* cubic Co8Mn3Si5 (Pm-3m), ruthenium dissolved at low concentration: r2SCAN enthalpy of solution of Ru substituting for Co -0.40 eV, solution energy of Ru on the Co site at saturation 0.53 eV, relaxation volume of Ru on the Co site 4.5 Å³